r2SCAN predicts that Mg$_4$Sb$_2$N in No. 139 (in the unit cell of Mg$_4$Bi$_2$N) has a mean distance to the nearest neighbour of 2.419 Å and a mean distance from the Sb site to its 9 nearest neighbours of 3.105 Å. PBEsol gives ordered Ba$_{0.5}$Sr$_{0.5}$Al$_2$Ge$_2$ in No. 65 (strained +4.5% in shear between [100] and [001]) a mean distance to the nearest neighbour of 2.743 Å, a shortest distance from Ge to its first shell of neighbours of 2.585 Å and a longest distance from Ge to its first shell of neighbours of 2.624 Å. r2SCAN gives ScSiIO$_6$ in No. 149 (remark: doubtful: two programs disagree under PBEsol) a mean distance to the nearest neighbour of 1.892 Å. rVV10 predicts that W$_2$VSe$_4$Te$_2$ in No. 156 (-3% (0001) biaxial strain, out-of-plane dimension fixed) has a mean distance to the nearest neighbour of 2.608 Å, a shortest distance from V to its first shell of neighbours of 2.692 Å and a longest distance from V to its first shell of neighbours of 2.695 Å. PBEsol gives Fe$_2$Pt$_5$Zn in No. 139 (in the unit cell of Fe$_2$Ni$_5$Zn) a mean distance to the nearest neighbour of 2.426 Å and a mean distance from the Pt site to its 12 nearest neighbours of 2.494 Å. r2SCAN gives La$_2$FeTe in No. 166 (in the unit cell of La$_2$GaTe) a mean distance to the nearest neighbour of 3.171 Å and a mean distance from the Fe site to its 6 nearest neighbours of 3.124 Å. PBEsol gives MnTiVO$_4$ in No. 8 (+1.6% (010) biaxial strain, out-of-plane dimension fixed) a mean distance to the nearest neighbour of 1.998 Å, a shortest distance from O to its first shell of neighbours of 1.970 Å and a longest distance from O to its first shell of neighbours of 2.146 Å. HSE06 predicts that SrGe$_3$Te$_4$ in No. 6 (in the unit cell of BaGe$_3$Te$_4$) has a mean distance to the nearest neighbour of 2.834 Å and a mean distance from the Sr site to its 8 nearest neighbours of 3.463 Å. r2SCAN gives LaIrGa$_5$ in No. 123 (in the unit cell of LaCoGa$_5$) a mean distance to the nearest neighbour of 2.676 Å and a mean distance from the Ir site to its 8 nearest neighbours of 2.530 Å. r2SCAN gives magnesium metagermanate in No. 62 (in the unit cell of MgSiO$_3$) a mean distance to the nearest neighbour of 1.851 Å and a mean distance from the Ge site to its 6 nearest neighbours of 1.834 Å. r2SCAN predicts that Ru$_2$VO$_6$ in No. 136 (in the unit cell of Ta$_2$VO$_6$) has a mean distance to the nearest neighbour of 1.980 Å and a mean distance from the Ru site to its 6 nearest neighbours of 2.056 Å. r2SCAN predicts that Pt$_8$Al in No. 139 (-3% strain along [001], no Poisson relaxation) has a mean distance to the nearest neighbour of 2.701 Å, a shortest distance from Pt to its first shell of neighbours of 2.690 Å and a longest distance from Pt to its first shell of neighbours of 2.834 Å. PBEsol predicts that HfFe$_4$Pt in No. 216 (++−− spin pattern) has a mean distance to the nearest neighbour of 2.517 Å. PBEsol gives CsEuTe2 in P63/mmc (+2.4% uniaxial strain along [0001], other dimensions held) a mean distance to the nearest neighbour of 3.328 Å, a shortest distance from Cs to its first shell of neighbours of 3.820 Å and a longest distance from Cs to its first shell of neighbours of 3.820 Å. r2SCAN predicts that InB$_2$NSb$_2$ in No. 156 (in the unit cell of GaB$_2$NSb$_2$) has a mean distance to the nearest neighbour of 1.971 Å and a mean distance from the In site to its 3 nearest neighbours of 2.178 Å. r2SCAN gives FeCoAl$_4$O$_8$ in No. 216 (in the unit cell of CdCoAl$_4$O$_8$) a mean distance to the nearest neighbour of 1.951 Å and a mean distance from the Fe site to its 4 nearest neighbours of 2.006 Å.